First-principles data

With DFT (LDA), we obtain for monoclinic Hf$_2$CoPtSi$_4$ in Pm ((001)-plane biaxial strain: +1.5%) a lattice parameter along the a axis of 6.089 Å, a unit cell dimension b of 3.012 Å, a unit-cell edge length c of 6.635 Å, a volumetric mass density of 9.873 g/cm³, an average nearest-neighbor distance of 2.443 Å and a minimum first-shell distance around Hf of 2.611 Å.